Crystal	Symmetry	Functional	Bulk modulus [GPa]
tetragonal ScZrRuCo	#99	HSE06 hybrid DFT	157
rhombohedral Mg<sub>3</sub>CdO<sub>4</sub>	#166	DFT (PBEsol)	152
tetragonal TaAg<sub>2</sub>Cu<sub>3</sub>	#99	HSE06 hybrid DFT	127
hexagonal KCdP	#187	PET-OMat-S (machine-learned potential)	29
hexagonal SrPt<sub>2</sub>Al<sub>9</sub>	#191	DFT (PBEsol)	87
YAuP	P-6m2	HSE06 hybrid DFT	111
monoclinic AlNbO<sub>4</sub>	#13	r2SCAN meta-GGA	221
BaCuGe3	I4mm	PET-OMat-S (machine-learned potential)	58
orthorhombic GaAl<sub>2</sub>P<sub>3</sub>	#71	PET-OMAD-S (machine-learned potential)	104
CdHg3Se3Te	R3m	Stillinger-Weber (force field)	49
tetragonal VNi<sub>2</sub>Al<sub>3</sub>	#123	DFT (PBEsol)	165
Sr2ScAuO6	Fm-3m	HSE06 hybrid DFT	161
cubic V<sub>3</sub>PtN	#221	BEEF-vdW	242
orthorhombic GaAlNAs	#31	DFT (PBEsol)	108
monoclinic ZnCd<sub>3</sub>S<sub>2</sub>Te<sub>2</sub>	#8	DFT (PBEsol)	52
Ge5S3Se2	C2/m	DFT (PBEsol)	69